Computed values

the study of a defect (r²SCAN, against HSE06's band edges) predicts that copper incorporated on the silicon sublattice in moganite (SiO2) [C2/c] has a defect formation energy at mid-gap under the most favorable growth conditions of 3.14 eV.
the study of a defect (r²SCAN, against HSE06's band edges) predicts that interstitial N in Ca4Ta6O19 [I23] has a defect formation energy at mid-gap under the most favorable growth conditions of 2.80 eV and an interstitial formation energy at mid-gap (elemental reference) of 1.77 eV.
the study of a defect (r²SCAN, against HSE06's band edges) predicts that selenium incorporated on the oxygen sublattice in inverse perovskite Ca3SnO has a defect formation energy at mid-gap under the most favorable growth conditions of 2.12 eV.
the study of a defect (r²SCAN, against HSE06's band edges) gives a zinc interstitial defect in epsilon-Bi2O3 [Pccn] a defect formation energy at mid-gap under the most favorable growth conditions of 1.11 eV and an interstitial formation energy at mid-gap (elemental reference) of -0.03 eV.
the study of a defect (r²SCAN, against HSE06's band edges, with one trapped carrier's self-interaction removed) gives Pb on Bi's site in SmBi2O4Br [P4/mmm] a defect formation energy at mid-gap under the most favorable growth conditions of 0.34 eV.
the study of a defect (r²SCAN+rVV10, against HSE06's band edges, with one trapped carrier's self-interaction removed) gives a zinc interstitial defect in monoclinic Pb2Ti3O8 [C2/m] a defect formation energy at mid-gap under the most favorable growth conditions of 0.36 eV and an interstitial formation energy at mid-gap (elemental reference) of -0.18 eV.
the study of a defect (r²SCAN+rVV10, against HSE06's band edges) gives Mg on In's site in ZnIn4P4S [R3m] a defect formation energy at mid-gap under the most favorable growth conditions of 0.49 eV.
the study of a defect (r²SCAN+rVV10, against HSE06's band edges) predicts that an oxygen self-interstitial in monoclinic AuO [C2/m] has a defect formation energy at mid-gap under the most favorable growth conditions of 1.75 eV and an interstitial formation energy at mid-gap (elemental reference) of 1.46 eV.
the study of a defect (r²SCAN+rVV10, against HSE06's band edges) gives antimony incorporated on the tellurium sublattice in monoclinic TeSe6Cl2 [C2/c] a defect formation energy at mid-gap under the most favorable growth conditions of 0.85 eV.
the study of a defect (r²SCAN+rVV10, against HSE06's band edges) gives palladium incorporated on the gallium sublattice in 4H-GaSe a defect formation energy at mid-gap under the most favorable growth conditions of 1.65 eV.
the study of a defect (r²SCAN+rVV10, against HSE06's band edges) gives Ti on Sr's site in Sr4Bi2O [I4mm] a defect formation energy at mid-gap under the most favorable growth conditions of 0.79 eV and a ΔHf of the defect at EF = E_VBM + Eg/2 on its energetically preferred site, in its most favorable growth limit of 0.79 eV.
the study of a defect (r²SCAN, against HSE06's band edges) predicts that manganese incorporated on the gallium sublattice in monoclinic Ag2Ga2SeS3 [C2] has a defect formation energy at mid-gap under the most favorable growth conditions of 0.22 eV and a ΔHf of the defect at EF = E_VBM + Eg/2 on its energetically preferred site, in its most favorable growth limit of 0.22 eV.
the study of a defect (r²SCAN+rVV10, against HSE06's band edges) predicts that an iron interstitial defect in monoclinic Sn5Se4 [P2_1/c] has a defect formation energy at mid-gap under the most favorable growth conditions of 1.02 eV and an interstitial formation energy at mid-gap (elemental reference) of 1.02 eV.
the study of a defect (r²SCAN+rVV10, against HSE06's band edges) predicts that interstitial Fe in Cd7ZnTe8 [F-43m] has a defect formation energy at mid-gap under the most favorable growth conditions of 2.04 eV and an interstitial formation energy at mid-gap (elemental reference) of 2.04 eV.
the study of a defect (r²SCAN+rVV10, against HSE06's band edges) gives interstitial N in In3GaSb4 [I-42m] a defect formation energy at mid-gap under the most favorable growth conditions of 3.46 eV and an interstitial formation energy at mid-gap (elemental reference) of 2.43 eV.
the study of a defect (r²SCAN+rVV10, against HSE06's band edges) gives a bromine interstitial defect in monoclinic Hg2CdTe3 [Cc] a defect formation energy at mid-gap under the most favorable growth conditions of 1.44 eV and an interstitial formation energy at mid-gap (elemental reference) of 0.36 eV.
the study of a defect (r²SCAN, against HSE06's band edges, with one trapped carrier's self-interaction removed) predicts that calcium incorporated on the gallium sublattice in cubic Sc3Ga5O12 [Ia-3d] has a defect formation energy at mid-gap under the most favorable growth conditions of 1.37 eV.
the study of a defect (r²SCAN+rVV10, against HSE06's band edges) predicts that sodium incorporated on the mercury sublattice in tetragonal HgBeTe2 [I-42d] has a defect formation energy at mid-gap under the most favorable growth conditions of 0.16 eV.
the study of a defect (r²SCAN, against HSE06's band edges) gives W on P's site in MgP2 [Pna21] a defect formation energy at mid-gap under the most favorable growth conditions of 5.82 eV and a ΔHf of the defect at EF = E_VBM + Eg/2 on its energetically preferred site, in its most favorable growth limit of 5.82 eV.
the study of a defect (r²SCAN, against HSE06's band edges) predicts that germanium incorporated on the antimony sublattice in cubic Al8SbAs7 [F-43m] has a defect formation energy at mid-gap under the most favorable growth conditions of 0.23 eV and a ΔHf of the defect at EF = E_VBM + Eg/2 on its energetically preferred site, in its most favorable growth limit of 0.23 eV.
the study of a defect (r²SCAN+rVV10, against HSE06's band edges) predicts that a sulfur interstitial defect in In2Te5(I) has a defect formation energy at mid-gap under the most favorable growth conditions of 1.43 eV and an interstitial formation energy at mid-gap (elemental reference) of 0.78 eV.
the study of a defect (r²SCAN, against HSE06's band edges) gives interstitial Ni in Bi2ZrO5 [Pnma] a defect formation energy at mid-gap under the most favorable growth conditions of 1.96 eV and an interstitial incorporation energy of nickel from its elemental phase, with the Fermi level at the centre of the band gap of 1.76 eV.
the study of a defect (r²SCAN, against HSE06's band edges) predicts that a phosphorus interstitial defect in tetragonal Sn2GeSi [I-42d] has a defect formation energy at mid-gap under the most favorable growth conditions of 2.89 eV and an interstitial formation energy at mid-gap (elemental reference) of 2.53 eV.
the study of a defect (r²SCAN, against HSE06's band edges) predicts that thallium incorporated on the nickel sublattice in rhombohedral NiSi64 [R-3m] has a defect formation energy at mid-gap under the most favorable growth conditions of 2.87 eV.